{"compound": "amorphous HfO2 surface bearing 6.7 OH groups per nm²", "system": "HfCl4 adsorbed on a full inhibitor layer of acetylacetone (enol) (bound by Hacac + OH* → C5H7O2* + H2O; 3.3 per nm²), less one molecule per cell,, 1.19 nm² periodic slab model", "method": "r2SCAN+rVV10", "remark": "one patch of a glass that a learned potential made", "shortest distance from the molecule's Cl to the surface's Hf [Å]": 2.77, "shortest distance from the molecule's Hf to the surface's O [Å]": 2.24, "shortest distance from the molecule's Hf to an inhibitor's O [Å]": 2.15, "height of the precursor's Hf above the undisturbed layer's top heavy atom [Å]": -1.8, "net Bader charge of the adsorbed molecule [e]": -0.13}